Simulation summary

Compound	Space group	System	Functional	Remark	Surface formation energy [J/m^2]
TlMo(PO4)3	R-3, no. 148	(11-20) slab	DFT (r2SCAN)	-	0.80
Ti2Co3Ni3	Pmmm	(100) surface	DFT (r2SCAN)	-	2.66
copper titanium sulfide CuTiS2	R3m, no. 160	(11-20) slab	DFT (r2SCAN)	-	0.57
magnesium gold telluride MgAuTe2	P-3m1, no. 164	(11-21) slab	r2SCAN+rVV10	perhaps lowered by a distortion	0.24
neodymium gallium aluminum oxide Nd2GaAlO6	P2_1/c, no. 14	(112) slab	DFT (r2SCAN)	-	1.41
intermetallic LiTiPt2	Fm-3m, no. 225	(221) slab	DFT (r2SCAN)	-	1.53
NaGe10MoTe8Se4	P3m1, no. 156	(10-12) slab	r2SCAN+rVV10	-	0.40
Li2Rh3Sn	P-3m1	(01-11) surface	r2SCAN+rVV10	-	1.79
cobalt aluminum fluoride CoAlF6	Fm-3m, no. 225	(100) slab	DFT (r2SCAN)	-	0.94
strontium zinc telluride Sr3ZnTe4	P-42_1c, no. 114	(112) slab	DFT (r2SCAN)	-	0.37
Ca2MgSeS2	P3m1, no. 156	(01-12) slab	DFT (r2SCAN)	-	0.46
cobalt scandium telluride CoScTe	F-43m, no. 216	(110) slab, no spin	DFT (r2SCAN)	-	1.26
SrCoAl	P4/nmm	(001) surface	DFT (r2SCAN)	-	0.30
intermetallic CaAl4	I4/mmm, no. 139	(110) slab	DFT (r2SCAN)	-	0.85
Cd6ZnSb2Te4	C2, no. 5	(106) slab	r2SCAN+rVV10	-	0.40
lutetium hafnium tantalum nitride LuHfTaN4	P2_1, no. 4	(001) slab	DFT (r2SCAN)	-	1.72
vanadium cobalt zinc silicide V12Co8ZnSi3	R-3m, no. 166	(02-21) slab	DFT (r2SCAN)	-	2.61
intermetallic ReCo	P-6m2, no. 187	(0001) slab	DFT (r2SCAN)	-	2.70
calcium magnesium cadmium telluride CaMgCd2Te4	I-4, no. 82	(103) slab	DFT (r2SCAN)	-	0.36
Mg11BeSnSi11As24	P1, no. 1	(010) slab	DFT (r2SCAN)	-	0.83
zirconium gallium germanide ZrGaGe2	Cmcm, no. 63	(010) slab	DFT (r2SCAN)	-	1.22
magnesium zinc sulfide Mg2ZnS3	Cc, no. 9	(101) slab	DFT (r2SCAN)	-	0.63
KW2O6	Cmmm	(010) surface	DFT (r2SCAN)	-	0.20
K2Sr3Ti4O11F2	I4/mmm, no. 139	(001) slab	r2SCAN+rVV10	-	0.28